{"compound": "InGaZnO4 quenched into the amorphous state at 270 K ps⁻¹", "system": "Zn atom (bonded to 4 O at 1.93 to 2.10 Å), defect-free quenched configuration #4", "method": "r2SCAN with semicore states", "remark": "such values missed their lab check; a learned potential made the glass", "quadrupole coupling C_Q of ⁶⁷Zn [MHz]": 27.3}